Ba2SCl2 [P-3m1]
functional: rVV10
electron effective mass: 0.64 mₑ

Cd2HgAsI3 [Pm]
functional: r2SCAN+D3(BJ)
electron effective mass: 0.17 mₑ

calcium indate [Fd-3m]
functional: r2SCAN+D3(BJ)
electron effective mass: 0.32 mₑ

InGa4P4Sb [R3m]
functional: HSE06
electron effective mass: 0.16 mₑ